Task: estimate the r²SCAN+rVV10 result for the reaction Mo(cht)(CO)3 → Mo(cht)(CO)2* + CO (Mo(cht)(CO)3 = tricarbonyl(cycloheptatriene)molybdenum) on amorphous Ta2O5 with 4.7 OH per nm² (1.27 nm² cell) (remark: one patch of a glass that a learned potential made; other bonds change too; the slab has a lower form).
Answer: d_TS(Mo–O) of the bond formed in the reaction 2.42 Å, d_TS(Mo–C) of the bond cleaved in the reaction 2.61 Å, lower limit of the transition-state imaginary frequency 122 cm-1 and ZPE(TS) − ZPE(separated reactants) 0.03 eV

Q: What does HSE give for a pair made of a Ge monovacancy and a Si monovacancy (V_Ge–V_Si) in zincblende Si0.5Ge0.5 (ordered alloy phase, charge state q = -2, electron spin 1, defect geometry close to Cs)?
A: The combined contribution of all germanium atoms to the net spin magnetisation is 1.29 electrons and the combined contribution of all silicon atoms to the net spin magnetisation is 0.71 electrons.

Q: What does PBEsol on HSE06 geometries give for a pair made of the C self-interstitial and a H interstitial defect (C_i–H_i) in 4H-carborundum (space group P63mc) (4H polytype, charge 0, spin 1/2, about Cs symmetry, nucleus: Si with 4 C at 1.78 to 1.90 Å, 1.78 Å from the atom with the most spin)?
A: The spin-up minus spin-down electron count in the atom's Voronoi cell is 0.035 electrons.

Task: estimate the LDA on PBEsol geometries result for randomly placed Si vacancies in CoSi (space group P213) (12.0 per 100 lattice sites, or 24% of the Si sites, begun with parallel moments).
Answer: magnetic moment magnitude averaged over atoms 0.08 μ_B and maximum magnitude of the on-site magnetic moment 1.13 μ_B

Q: What does r²SCAN give for C on N's site next to interstitial H in β-Si3N4 (space group P63/m) (charge 0, Cs symmetry, atom: the defect's C, with 1 H and 3 Si as neighbours)?
A: The highest single-atom vibrational wavenumber with all other atoms frozen is 955 cm-1, the ν̃_E (intermediate-stiffness axis, all other atoms fixed) is 895 cm-1 and the lowest vibrational wavenumber from the single-atom partial Hessian (all other atoms frozen) is 880 cm-1.

Task: estimate the r²SCAN result for an In atom (neighbours O at 2.07, 2.08, 2.12, 2.18 and 2.30 Å; nearest metal Zn at 3.04 Å) in amorphous In-Zn-O with In:Zn = 1:1 (pristine structure from quench run 4) (remark: not checked against measurements; a learned potential made the glass).
Answer: initial-state In 1s core-level binding energy shift relative to the In average in the defect-free film 0.04 eV

Task: estimate the transition-state theory on r²SCAN+rVV10 result for the reaction Ru(tmm)(CO)3 → Ru(tmm)(CO)2* + CO (Ru(tmm)(CO)3 = tricarbonyl(trimethylenemethane)ruthenium) at a full inhibitor layer of 1,3-dimethylimidazol-2-ylidene (bound by IMe + H* → C5H9N2*; 0.7 per nm²) on SiOCH, modeled as methylated amorphous SiO2 with 2.8 Si-CH3 and 1.4 OH per nm² (1.45 nm² periodic slab, gas held at 10 Pa) (remark: not checked against measurements; one patch of a glass that a learned potential made; the slab may have a lower form; with estimated vibrations).
Answer: k_B T² d ln k_des/dT for the gaseous product at 250 °C 0.17 eV, log10 of the pre-exponential of the product desorption step in s⁻¹ at 250 °C 14.0 and base-10 logarithm of the product desorption rate constant in s⁻¹ at 250 °C 12.4

Q: What does r²SCAN give for the (111) ISF in BAs (boron monoarsenide) (space group F-43m) (2% biaxial compressive strain in the plane, periodic repeat of 47 Å) (remark: not checked against measurements; a shift away from the gap comes only from the repetition)?
A: The theoretical BGN is 0.001 eV, the ΔE_VBM (E_VBM minus that of the perfect crystal) is 0.043 eV and the conduction-band-edge shift with respect to the defect-free crystal, ΔE_CBM is 0.042 eV.

Q: What does ωB97X-D3(BJ) give for gaseous Sn(SH)⁻ (triplet, anion of: (sulfanyl)tin)?
A: The Hirshfeld charge on Sn is -0.58 e, the net Hirshfeld charge on the hydrosulfide ligand is -0.42 e, the Hirshfeld spin population on the Sn atom is 1.86 and the Hirshfeld spin population on the sulfanyl ligand is 0.14.

Q: What does RPBE//r²SCAN+rVV10 give for the etch step *MoO2Cl + *Cl → MoO2Cl2(g) (the Mo is an adatom, and takes Cl from the terrace) on Mo(110) at a terrace loading of 3.6 Cl/nm² (periodic surface cell, 1.12 nm² in area) (remark: not checked against measurements)?
A: The E_rxn to the isolated products is 3.08 eV, the surface reaction energy before product desorption is 0.50 eV, the desorption energy of the product molecule is 2.58 eV, the reaction energy to the most stable adsorbed product state found is 0.42 eV and the ΔE_des of the volatile product from its most stable adsorbed configuration located is 2.66 eV.

Q: What does GGA-PBEsol give for the band of the Si-H stretch of SiH bonded to three Si (one mode per cell) at the reacting site before the step Si-H* + SiMe3(NMe2) → Si-SiMe3* + HNMe2 on Si(100)-(2×1), with one H on each dimer atom (1.2 nm² cell)?
A: The harmonic normal-mode frequency is 2095 cm-1.

Q: What does LAK ΔSCF on r²SCAN geometries give for the nearest metal to an H on metal at an O vacancy holding two H (charge +2) in non-crystalline In–Ga–Zn oxide with [In]:[Ga]:[Zn] = 1:1:2 (remark: not checked against measurements; a learned potential made the glass; without the cell's charged background, about 0.2 eV higher per unit of positive charge; some sites include a lasting rearrangement of the glass)?
A: The Zn 2p XPS binding-energy shift from the element's average in the defect-free film (mean over 4 Zn-occupied sites) is 0.35 eV, the minimum Zn 2p core-level binding-energy shift over 4 Zn sites (relative to the Zn mean in the defect-free film) is -0.04 eV and the shift in Zn 2p core-electron binding energy (ΔCEBE) from the Zn average of the film without defects, maximum of 4 zinc sites is 0.57 eV.